Computed values

When a pair made of an indium substitutional and an arsenic substitutional in diamond-cubic Ge (Fd-3m, cubic) (at the measured lattice, charge 0, atom: Ge with 3 Ge at 2.42 to 2.43 Å and 1 In at 2.55 Å, 2.6 Å from the defect) is calculated with r2SCAN, the Bader charge of Ge (ground state) is -0.13 e and the change in the Bader charge of Ge (from the perfect crystal) is -0.13 e.
We ran DD-PBE0 on HSE06 geometries on Co on Zr's site in monoclinic ZrO2 (P21/c) (charge 0, spin 5/2, about C1 symmetry, nucleus: O with 1 Co at 1.84 Å and 2 Zr at 2.11 to 2.18 Å, 1.84 Å from the atom with the most spin) and found that its isotropic ¹⁷O hyperfine coupling a is -16.9 MHz, its axial ¹⁷O hyperfine coupling b (A∥ = a + 2b) is 3.49 MHz, its quadrupole coupling eQVzz/h of ¹⁷O is -1.63 MHz and its net spin on the atom (in its Voronoi cell) is 0.327 electrons.
When atomic Cl adsorbed on Ni/Si-terminated NiSi(111) precovered with 5.2 I per nm² (1.16 nm² cell) is calculated with rev-vdW-DF2 (remark: the layer rearranges into a higher form than its reference, and a lower one may exist), the net Bader charge on the adsorbate is -0.74 e, the work function change on adsorption is 0.04 eV and the highest harmonic wavenumber of the adsorbate is 322 cm-1.
We ran LAK on r²SCAN geometries on an O atom (neighbours Ga at 1.91 Å (which has 5 O), Ga at 2.14 Å (3 O), In at 2.16 Å (5 O), In at 2.26 Å (5 O); 3.78 Å from the defect) at an O vacancy holding one H (charge 0; as H on metal; the missing O was bonded to 2 Ga and 1 Zn; nearest metals Ga at 1.7 Å, Ga at 1.9 Å, Zn at 2.6 Å, Ga at 3.0 Å and Ga at 3.2 Å) in amorphous In-Ga-Zn oxide (In:Ga:Zn = 1:2:1) (remark: not checked against measurements; a learned potential made the glass; it may ionize in a larger cell; this form is never the stable one in HSE06) and found that its isotropic ¹⁷O hyperfine coupling is -74.3 MHz, its principal ¹⁷O hyperfine value (smallest in size) is -66.2 MHz, its principal ¹⁷O hyperfine value (middle in size) is -66.3 MHz and its principal ¹⁷O hyperfine value (largest in size) is -90.3 MHz.
We ran HSE06 on P on Ge's site next to a vacancy of Si in zinc-blende SiGe (F-43m) (an ordered alloy, net spin 1 μB at charge 0 and 2 μB at charge -1) (remark: the spin is unsure) and found that its transition level above valence band (0/-1) is 0.47 eV and its transition level below conduction band (0/-1) is 0.62 eV.
When O<sub>2</sub> adsorbate on a bare m-WO<sub>3</sub>(001) slab (undissociated, 0.92 molecules/nm²) is calculated with ωB97M-V//r²SCAN+rVV10 (remark: not checked against measurements), the adsorption energy (negative if bound) is -0.25 eV.
We ran r²SCAN+rVV10 on the ligand transfer O* + PCl3 → O-PCl2* + Cl*, which hands Cl to a top Y atom (originally bonded to 5 O) on bare bixbyite Y2O3(111) (1.94 nm² cell) (remark: the ligand ends on another atom) and found that its Cl-Y distance in the product between the atoms that were meant to bond is 4.54 Å and its length of the new P-O bond in the product is 1.57 Å.
We ran r²SCAN on r²SCAN+rVV10 geometries on a freestanding polar orthorhombic (Pmn2_1) HfO<sub>2</sub> (100) slab with 8 cation layers (indexed with a = 3.4 Å, b = 5.1 Å, c = 3.8 Å, coverage of 2 H<sub>2</sub>O per 39 Å² on each surface) (remark: the same calculation in r2SCAN+rVV10 missed its lab check) and found that its surface energy (mean of both faces, relative to the crystal and free H2O at 0 K) is 0.28 J/m2 and its energy change from the bare film (per H2O taken up, negative if favorable) is -2.021 eV.
When tetragonal TaAl<sub>3</sub> (I4/mmm, tetragonal) (D0₂₂, (001)[010] shear, other stress components relaxed) is calculated with r2SCAN (remark: past the first instability in r2SCAN), the shortest Ta-Al distance (among the unstrained crystal's neighbours, at the highest stress) is 2.66 Å, the longest Ta-Al distance (among the unstrained crystal's neighbours, at the highest stress) is 3.57 Å, the shortest Al-Al distance (among the unstrained crystal's neighbours, at the highest stress) is 2.62 Å and the longest Al-Al distance (among the unstrained crystal's neighbours, at the highest stress) is 3.41 Å.
We ran LAK on r²SCAN geometries on an O atom (bonded to 2 Ga and 1 Zn; 3.30 Å from the defect) at an O vacancy (charge +2; the missing O was bonded to 3 Ga; nearest metals Ga at 2.0 Å, Ga at 2.2 Å, Ga at 2.2 Å, Ga at 3.1 Å and Ga at 3.6 Å) in amorphous gallium zinc oxide with an atomic Ga:Zn ratio of 5:1 (remark: such values missed their lab check; a learned potential made the glass) and found that its quadrupole coupling C_Q of ¹⁷O is 5.52 MHz.
We ran r²SCAN+rVV10 with HSE06 band edges on a copper-on-magnesium substitution in cubic Mg<sub>3</sub>CdTe<sub>4</sub> (P-43m, cubic) (alloy with ordered site occupancies) (remark: this method missed its lab check) and found that its highest stable charge is 1 e and its lowest stable charge is -1 e.
When a pair made of a zirconium-on-aluminum substitution and a silicon-on-aluminum substitution in corundum (Al<sub>2</sub>O<sub>3</sub>) (charge state 0, C3 symmetry) is calculated with HSE06 at r²SCAN's lattice, the mean distance from Si to 3 O neighbours (for the defect's Si) is 1.714 Å.